Computed values

* monoclinic Zn$_{3}$Al$_{3}$As$_{2}$PS$_{3}$ (Cm): GGA-PBEsol ρ$_{calc}$ 3.710 g/cm3, mean NN distance 2.341 Å, lattice constant a 6.742 Å, b-axis lattice constant 11.68 Å, lattice constant c 6.689 Å, angle β between the conventional lattice vectors a and c 109.6 deg
* La6Pt4NiAuIn6 (P-62m): PET-OMat-S (machine-learned potential) G$_{H}$ 32.57 GPa, polycrystalline Young's modulus (Hill) 85.77 GPa, elastic constant C$_{11}$ 116.0 GPa, elastic constant C$_{12}$ 46.24 GPa, elastic constant C$_{13}$ 67.12 GPa, elastic constant C$_{33}$ 112.3 GPa
* trigonal ordered Hf$_{0.5}$Zr$_{0.25}$Ti$_{0.25}$S$_{2}$ (P3m1), neutral V$_{S}$ (site 1 of 8), 36-atom simulation cell, with respect to the elemental phases: MACE-MPA-0+D3(BJ) (machine-learned potential) formation energy E$_{f}$ 3.0 eV
* tetragonal ordered NbNiGe$_{0.5}$Si$_{0.5}$ (P4mm), neutral He$_{i}$, 24-atom simulation cell, with respect to the elemental phases: GGA-PBEsol formation energy E$_{f}$ 3.9 eV
* tetragonal Sc$_{12}$FeAl$_{3}$ (P4/mmm): r²SCAN largest atomic spin magnetic moment 3.141 μ_B
* orthorhombic Al$_{5}$AsSe$_{4}$ (Immm): GGA-PBEsol volume 19 A^3/atom
* LaTaO4 (Cmc21), C substituting for O (site 3 of 4), 1 in 16: GGA-PBEsol computed maximum bandgap in the neighbourhood of the Fermi energy 0.972 eV, computed energy gap between occupied and unoccupied states 0.571 eV
* trigonal Ru$_{2}$RhAl$_{3}$ (P-3m1), neutral V$_{Al}$ (next to 2 Rh and 6 Ru), simulation box of 36 atoms: TM DOS near E$_{F}$ (about ±0.4 eV) 0.697 states/eV per atom
* HfTi2Si2 (P4/mbm), (100) surface, 6.9 Å film: r2SCAN+SOC surface energy σ 2.5 J/m²
* tetragonal MgNbZn$_{2}$(110) slab (P4/mmm), slab thickness = 8.3 Å: mBEEF (remark: doubtful) DOS near E$_{F}$ (about ±0.2 eV) 0.512 states/eV per atom
* H2AlCl5 (#1): DFT-LDA (remark: doubtful) m$_{h}$* (harmonic average over directions) 4.342 m0
* monoclinic PtZn$_{3}$ (C2/m), neutral Pt$_{Zn}$ (site 3 of 3), simulation box of 32 atoms: BEEF-vdW DOS near E$_{F}$ (about ±0.4 eV) 0.314 states/eV per atom
* cubic Cs$_{2}$LuAgF$_{6}$(110) slab (Fm-3m), slab thickness = 12.9 Å: HSE electron affinity (EA) 2.7 eV
* Cd2ZnHg3S3Se3 (Cm): HSE median optical excitation energy 5.308 eV
* hexagonal Sr$_{4}$Pd$_{5}$Zn$_{3}$ (P-6m2), neutral Ar$_{i}$, 36-atom simulation cell, with respect to the elemental phases: GGA-PBEsol formation energy E$_{f}$ 2.7 eV
* triclinic V$_{8}$GaC$_{4}$ (P-1), neutral Vac$_{V}$ (site 1 of 4), simulation box of 26 atoms: r2SCAN+SOC DOS near E$_{F}$ (about ±0.4 eV) 0.678 states/eV per atom
* tetragonal La$_{2}$CoPdC (P4/mmm), Cd$_{Pd}$, 1 out of 6: AM05 DOS near E$_{F}$ (about ±0.4 eV) 0.590 states/eV per atom
* TiTaW2 (F-43m), (110) surface, 6.7 Å film: GGA-PBEsol workfunction 4.8 eV
* tetragonal IrNi$_{4}$Zn$_{5}$ (P4/mmm): r²SCAN computed energy gap 0.0 eV
* chalcopyrite CuAlTe$_{2}$, Ir$_{Cu}$, 1 out of 8: MACE-MPA-0+D3(BJ) (machine-learned potential) substitution energy 1.7 eV
* cubic CuAl$_{7}$ (Fm-3m): HSE (remark: doubtful: the k-mesh, or the interpolation on it, may be too coarse) DOS near E$_{F}$ (about ±0.4 eV) 0.296 states/eV per atom
* CaInGaF6 (P312), neutral Li interstitial, 27-atom cell: r2SCAN+rVV10 net spin magnetisation per cell 1 μ_B, largest atomic spin magnetic moment 0.126 μ_B
* Ir3Co4Pt (P4mm), (110) surface, 7.5 Å film: r²SCAN DOS near E$_{F}$ (about ±0.2 eV) 0.971 states/eV per atom, near-E$_{F}$ spin polarization -37.03 %, largest atomic spin magnetic moment 2.187 μ_B
* LaPdHg (P-62m), (10-10) surface, 20.0 Å film: SCAN+rVV10 computed energy gap 0.0 eV